Q: What does DFT (PBEsol) give for the RhCuAl2(110) surface (P4/mmm, tetragonal) (4.2 Å film)?
A: The mean distance to the nearest neighbour is 2.551 Å, the distance between the film's outermost nuclei is 2.119 Å and the shortest distance between two atoms is 2.539 Å.

Q: What does HSE06@PBE give for a 2D sheet of Sb2SeTe2 (R3m, rhombohedral) (1 layer) (remark: doubtful)?
A: The electron affinity is 4.34 eV.

Experiment gives Ti2CSn (P63/mmc) a = 3.163, c = 13.679 Å (211 MAX phase).
Task: estimate the DFT (PBE) result for Ti2CSn MAX phase.
Answer: lattice constant a 3.174 Å and lattice constant c 13.80 Å

Q: What does DFT (LDA) give for Sb substituting for Sn in SnSi5 (C2/m) (1 in 6)?
A: The lattice constant a is 13.09 Å, the lattice constant b is 3.937 Å, the lattice constant c is 11.21 Å, the mean distance from the doped site to its 4 nearest neighbours is 2.569 Å and the change in volume per atom is -0.274 %.